We ran r2SCAN+rVV10 on Tl3BaV5O15 (P-1) and found that its density is 5.24 g/cm³, its energy above competing phases is 29 meV/atom and its cohesive energy is 5.57 eV/atom.
When Ba1 Fe1 O4 (Pnma) is calculated with r2SCAN+rVV10, the magnetic moment is 0.0 μB/atom.
When C6 Ge1 Si5 (P-4m2) is calculated with HSE06 hybrid DFT, the computed least direct gap is 2.22 eV and the computed band gap with spin-orbit coupling is 2.20 eV.
When Cu2 S3 Si1 (100) (Imm2) is calculated with r2SCAN meta-GGA, the surface energy is 0.3 J/m2.